## RhSb<sub>3</sub>Se<sub>4</sub>S<sub>4</sub> (C2/m, monoclinic)
HSE06+D3(BJ) results
remark: doubtful: it includes the strain energy of another functional's geometry
RhSb<sub>3</sub>S<sub>8</sub>–RhSb<sub>3</sub>Se<sub>8</sub> mixing energy (R-3m endmembers as reference): 5.190 meV atom⁻¹